TaSbI2F6 in P-1, no spin | r2SCAN+rVV10 | ρ: 4.86 g/cc | E_coh: 4.41 eV atom⁻¹